When intermetallic La2Pd2ZnSn in Pmc21 is calculated with SOGGA (remark: doubtful: it includes the strain energy of another functional's geometry), the energy of mixing from LaPdZn and LaPdSn in the Pnma structure is 17.98 meV/atom.